Computed values

PET-OMAD-S (machine-learned potential) run on MgZn2S3 (P3m1) finished: isotropic average of the lattice thermal conductivity tensor at 300 K = 16.85 W/(m K), κ_ph(300 K) perpendicular to the c axis = 18.45 W/(m K), c-axis lattice thermal conductivity at 300 K = 13.65 W/(m K), orientation-averaged phonon thermal conductivity at 300 K for isotopically pure material = 17.55 W/(m K)